First-principles data

At the PBEsol level, LiTlTiF6 in P312 shows a calculated band gap of 3.54 eV.
At the PBEsol level, Ag2NaLiZn2Se4 in C222 shows a calculated band gap of 0.78 eV.